Computed values

Within RPBE on rescaled r²SCAN geometries, W on one Mo site paired with F displaced from the center of a second, vacant Mo site in Mo (molybdenum) (space group Im-3m, No. 229) (supercell of 108 sites, pair distance 4.17 Å, ideal sites 3.15 Å apart, no shared host neighbours, F with 5 neighbouring Mo) (remark: the same calculation in r2SCAN missed its lab check on indium's pairs in Cu and Ag; may include binding to the vacancy beside F) is found to have a binding energy Eb (positive values indicate an attractive interaction) of 0.006 eV.